According to r2SCAN+U, MnFe$_6$In$_3$GaTiO$_{18}$ (space group Pnn2) has a volume of 11.3 Å³/atom. According to r2SCAN, the (120) surface of Al2CO (space group Pna21) has a surface energy of 1.91 J/m2.